Formula	Symmetry	System	Functional	Result
NaBaH3	R-3c	-	DFT (r2SCAN)	volume 15.8 Å^3/atom
MoRuB$_3$	P6$_3$mc, no. 186	-	DFT (r2SCAN)	ΔE$_f$ -0.28 eV per atom
Cs$_3$LaI$_4$Br$_2$	P-4, no. 81	-	r2SCAN+rVV10	ε(0) 7.1
Cr3Si-type Mo$_3$Al	-	-	DFT (r2SCAN)	magnetic moment per atom 0.00 μ_B/atom
Na(H$_2$S)(SeH)	C2/m, no. 12	-	r2SCAN+rVV10	ΔE$_f$ -0.39 eV per atom
Na$_3$Li$_2$Ge$_2$S$_5$	P-1, no. 2	gap: HSE06, wavelength: 589, thickness: 500	r2SCAN with independent particles and HSE06's gap, at 589 nm	sub-direct-gap refractive index n(589 nm) 2.28; refractive-index anisotropy Δn at 589 nm (when below the direct energy gap) 0.109
Ti6CoPb2	P-62m	-	DFT (r2SCAN)	volume 18.1 Å^3/atom
CsNaRhH$_5$	Pmm2, no. 25	-	DFT (r2SCAN)	ΔE$_f$ -0.30 eV per atom
cadmium dibromide	Pnnm, no. 58	-	r2SCAN+rVV10	magnetic moment per atom 0.00 μ_B/atom
Nb$_6$PtCu	Pm-3, no. 200	-	DFT (r2SCAN)	fraction of incident solar radiation absorbed by a flat surface 31 %; quasi-static Q$_{LSPR}$ (−ε$_1$/ε$_2$) at 633 nm 0.25; reflectance R at λ = 633 nm 65 %; visible light transmittance of a film 10 nm thick 14 %
Zn2(Se2O4)(SeO3)	P1	-	r2SCAN+rVV10	magnetic moment per atom 0.00 μ_B/atom
Zr6ZnN	R-3	-	DFT (r2SCAN)	ΔE$_f$ -0.49 eV per atom
RbMn$_2$PSe	I4mm, no. 107	-	r2SCAN+rVV10	energy separation between the highest and second-highest valence bands at the VBM k-point 0.79 eV; closest approach in energy of the next band to the lowest conduction band in the vicinity of the CBM 0.11 eV; minimum VB1–VB2 splitting over states near the VBM 0.35 eV
PbSnTe4	P3m1	-	r2SCAN+rVV10, from the optical spectrum	ħω_p (Drude) 5.72 eV
Rb2PdPb6	P-62m	-	r2SCAN+rVV10	signed distance to the hull of all other phases (positive above) 57 meV/atom; DOS at the Fermi level 0.54 per eV per atom
Tl2SeCl6	Fm-3m	-	hybrid DFT (HSE06)	calculated E$_g$ (direct) 3.28 eV
lithium tetrahydrogallate	Cmcm, no. 63	-	DFT (PBEsol)	volume 10.6 Å^3/atom
CuBe$_2$InTe$_4$	I-4, no. 82	-	a learned potential, harmonic, on a structure that the potential relaxed and DFT didn't	frequency of the softest zone-centre optic mode with a machine-learning interatomic potential (negative when imaginary) 61 cm^-1; MLIP highest zone-center phonon frequency without the non-analytical correction 493 cm^-1; lowest vibrational wavenumber among modes that double the unit cell (machine-learned force field, negative when imaginary) 47 cm^-1; MLIP minimum phonon frequency ω$_{min}$ (negative if imaginary, otherwise 0) 0 cm^-1; phonon ω$_{max}$ (MLIP) 499 cm^-1; ⟨ω$_{ph}$⟩ (ML potential) 201 cm^-1
double perovskite Ba$_2$ZnMoO$_6$	-	-	hybrid DFT (HSE06)	calculated energy band gap 3.74 eV
Ta$_2$BSe$_2$	P6$_3$/mmc, no. 194	-	r2SCAN+D4, from the Fermi surface	average plasma frequency 3.11 eV
Hg$_4$TaCl$_6$	C2/m, no. 12	spin polarization neglected	r2SCAN+rVV10	volume 26.3 Å^3/atom
Tl2PtS2	Cmce	-	r2SCAN+rVV10	volume 23.3 Å^3/atom
dipotassium hexafluorotitanate	P-3m1, no. 164	-	r2SCAN+rVV10	magnetic moment per atom 0.00 μ_B/atom
Ba$_2$HfPoO$_6$	C2/m, no. 12	-	DFT (PBEsol)	ΔE$_f$ -2.64 eV per atom